DFT results

GaSbSe (space group Cm), at 1 GPa by DD-RSH-CAM -> computed E_g (direct) 2.226 eV
NpNi2Ge2 (space group P4/mmm) by DFT-PBEsol -> unit-cell edge length a 3.971 Å, c-axis length 9.709 Å, crystallographic density D_x 10.84 g/cm^3, ⟨d_NN⟩ 2.469 Å, min. Ni–1NN distance 2.318 Å, longest Ni–neighbour distance in the first coordination sphere 2.332 Å
Hg4SeS3 (space group Cmmm) by DFT-PBEsol -> density of states within about 0.2 eV of the Fermi energy 0.458 states/eV per atom
MoNb2S8Ta (space group Pmm2, #25), +1% uniaxial strain along [100], other dimensions held by HSE06+D3(BJ) -> computed electronic band gap 0.00 eV
GeMo3 (space group Pm-3m, #221) by MVS -> computed electronic band gap 0.00 eV; vs measured: GeMo3 (A15, Pm-3n): band gap 0 eV (a metal, no gap)
O6Si2Sn (space group C222, #21), P2 order with 33% unlike pairs by rigid-ion Morse (force field) (remark: doubtful: a label or description may not fit the structure that was computed) -> total energy minus that of the C222 configuration in which 67% of pairs are unlike 30.70 meV per atom
Hf9Pd11 (space group I4/m, #87) by DFT-HSE06 (remark: doubtful: it includes the strain energy of another functional's geometry) -> formation energy -0.81 eV/atom
FePdPt4Sb (space group P4/mmm, #123) by SevenNet-0 (machine-learned potential) -> bulk elastic modulus 165 GPa